Calculations on α-mercuric sulfide with HSE06 with spin-orbit coupling yield an offset of the smallest direct gap above the band gap from the HSE06 hybrid functional with spin-orbit interaction of 0.08 eV and a valence-band-edge valley splitting calculated with HSE06 of 0.000 meV.

Calculations on rhombohedral Bi2Te2S in #160 with HSE06 with spin-orbit coupling yield an offset of the smallest direct gap above the band gap from the HSE06 hybrid functional with spin-orbit interaction of 0.02 eV and a valence-band-edge valley splitting calculated with HSE06 of 0.000 meV.